DFT results

1. (10-10) Y3PtAl3Si2 surface (space group #189), 5.9 Å film: GGA-PBEsol density of states within about 0.2 eV of the Fermi level 0.365 states/eV per atom
2. (110) PdAuIn2 surface (space group #225), 9.4 Å film: r2SCAN+rVV10 (remark: doubtful) density of states within about 0.2 eV of the Fermi level 0.372 states/eV per atom
3. La2Cu2Ga (space group #71): GGA-PBEsol density of states within about 0.2 eV of the Fermi level 0.956 states/eV per atom, shear modulus (Hill average) 20.42 GPa, Young's modulus (Hill average) 55.79 GPa, Poisson's ratio (Hill average) 0.366, longitudinal speed of sound in a polycrystal 3.597 km/s, transverse speed of sound in a polycrystal 1.653 km/s
4. (11-20) C40 TiSi2 surface (space group #180), 6.2 Å film: r²SCAN density of states within about 0.2 eV of the Fermi level 0.640 states/eV per atom
5. Zr3Mn3Ge2Si, (10-10) film, about 11 Å thick (on the ordered crystal's own axes), with Ga for the outermost Ge: GGA-PBEsol density of states within about 0.2 eV of the Fermi level 0.916 states/eV per atom, spin polarisation near the Fermi level -11.82 %, largest spin moment on one atom 2.686 μB
6. SrPdAuSi2 (space group #119): r²SCAN density of states within about 0.2 eV of the Fermi level 0.416 states/eV per atom
7. (010) Hf4Zr2CN5 surface (space group #12), 4.8 Å film: HSE density of states within about 0.2 eV of the Fermi level 0.423 states/eV per atom
8. Hf2Ge (space group I4/mcm), (101) surface, 10.2 Å film: LDA density of states within about 0.2 eV of the Fermi level 0.684 states/eV per atom
9. (0001) Ga3Bi surface (space group #194), 6.9 Å film: r2SCAN-L (remark: doubtful) density of states within about 0.2 eV of the Fermi level 0.496 states/eV per atom
10. VPd3 (space group #221): BEEF-vdW density of states within about 0.2 eV of the Fermi level 1.222 states/eV per atom, mean Fermi velocity 2.150 10⁵ m/s, spin polarisation near the Fermi level 87.48 %, largest spin moment on one atom 1.420 μB
11. (110) MgTi4Rh5 surface (space group #123), 4.4 Å film: GGA-PBEsol density of states within about 0.2 eV of the Fermi level 0.745 states/eV per atom
12. (100) CaLa2As2 surface (space group #127), 4.0 Å film: HSE density of states within about 0.2 eV of the Fermi level 1.141 states/eV per atom
13. V3W5 (space group P4/mmm), (110) surface, 4.4 Å film: GGA-PBEsol density of states within about 0.2 eV of the Fermi level 1.406 states/eV per atom
14. Mn3Ir (space group Pm-3m): HSE density of states within about 0.2 eV of the Fermi level 0.469 states/eV per atom, spin polarisation near the Fermi level 5.25 %, largest spin moment on one atom 3.662 μB; vs measured: Mn3Ir (L12 (AuCu3 type), Pm-3m): ordered moment = 2.6 μB (for Mn)
15. VCo2NiSi5 (space group Imm2), (100) surface, 3.7 Å film: LDA density of states within about 0.2 eV of the Fermi level 0.503 states/eV per atom
16. WCu4Al3, (110)-cut slab, about 8 Å thick, with Ir for the outermost Al: HSE density of states within about 0.2 eV of the Fermi level 0.414 states/eV per atom
17. BaAgCuSb2, (100) film, about 7 Å thick (on the ordered crystal's own axes), with Au for the outermost Cu: GGA-PBEsol density of states within about 0.2 eV of the Fermi level 0.378 states/eV per atom
18. (11-20) Pd2NiAu surface (space group #166), 4.1 Å film: HSE (remark: doubtful: the cells may be in different spin or electronic states, so their differences needn't come from the stated change) density of states within about 0.2 eV of the Fermi level 0.267 states/eV per atom, spin polarisation near the Fermi level -17.51 %, largest spin moment on one atom 1.478 μB
19. (100) TiRhCu2 surface (space group #139), 7.1 Å film: LDA (VWN) density of states within about 0.2 eV of the Fermi level 0.644 states/eV per atom
20. (010) Mg4La2IrRh surface (space group #38), 8.3 Å film: r2SCAN+SOC density of states within about 0.2 eV of the Fermi level 0.689 states/eV per atom
21. Co3Pt4Ni2, (100)-cut slab, about 8 Å thick (on the ordered crystal's own axes): HSE density of states within about 0.2 eV of the Fermi level 0.302 states/eV per atom, spin polarisation near the Fermi level 0.06 %, largest spin moment on one atom 2.406 μB
22. (010) Ca3PdNi surface (space group #11), 8.3 Å film: optB88-vdW density of states within about 0.2 eV of the Fermi level 0.631 states/eV per atom
23. TiPdAu2 (space group #59): HLE17 density of states within about 0.2 eV of the Fermi level 0.859 states/eV per atom
24. (10-10) ordered Ta0.5Nb0.5N surface (space group #189), 14.6 Å film: HSE density of states within about 0.2 eV of the Fermi level 0.225 states/eV per atom
25. (10-10) MgHfSn2 surface (space group #166), 3.8 Å film: HSE (remark: doubtful) density of states within about 0.2 eV of the Fermi level 0.552 states/eV per atom
26. ScZr3In3, (0001)-cut slab, about 12 Å thick (on the ordered crystal's own axes), with Ga for the outermost In: GGA-PBEsol density of states within about 0.2 eV of the Fermi level 0.943 states/eV per atom
27. (100) LaIr2In2 surface (space group #139), 6.4 Å film: HSEsol+SOC density of states within about 0.2 eV of the Fermi level 0.602 states/eV per atom
28. (001) Zr3Zn2O surface (space group #213), 3.6 Å film: LDA density of states within about 0.2 eV of the Fermi level 1.058 states/eV per atom
29. HfTaNiSi2 (space group #12): SOGGA density of states within about 0.2 eV of the Fermi level 0.484 states/eV per atom
30. Ta2Cr (space group I4/mmm), (001) surface, 19.3 Å film: GGA-PBEsol density of states within about 0.2 eV of the Fermi level 0.962 states/eV per atom
31. (11-20) MgSc2Pd4Sn surface (space group #166), 6.8 Å film: vdW-DF2 density of states within about 0.2 eV of the Fermi level 0.570 states/eV per atom
32. Ti6MoCo5 (space group Immm), (001) surface, 18.8 Å film: r²SCAN (remark: doubtful) density of states within about 0.2 eV of the Fermi level 0.594 states/eV per atom, spin polarisation near the Fermi level 19.08 %, largest spin moment on one atom 1.334 μB